Ti2CuN in P6_3/mmc, #194 was studied in r²SCAN, where its volume equals 12.4 Å³ per atom. NaCaIBr2 in P-1, #2 was studied in r²SCAN+rVV10, where its density-of-states mass of the electrons equals 0.37 mₑ, its electron mass in the lightest direction equals 0.36 mₑ, its electron mass in the heaviest direction equals 0.41 mₑ, its electrons' distance to the next band at their edge equals 0.71 eV, its density-of-states mass of the holes equals 3.57 mₑ and its hole mass in the lightest direction equals 0.91 mₑ. Within vdW-DF-cx, Pb2TaS2 in R-3m, #166 is found to have a volume of 23.0 Å³ per atom. Within r²SCAN+rVV10, NaO2 in Pnnm is found to have a largest atomic moment of 0.31 μB, a magnetisation of 0.00 T and a lead of parallel spins over the best other order of -10 meV per magnetic atom.